Calculated properties

When InAlSb₂ (#156) (-1% biaxial strain in the (0001) plane) is calculated with DFT (LDA), the hole mass (harmonic mean over directions) is 0.077 m_e. When Pb₅As (#155) (on the lattice of Pb5Sb) is calculated with DFT-PBEsol, the density of states within about 0.2 eV of the Fermi level is 0.550 states/eV per atom.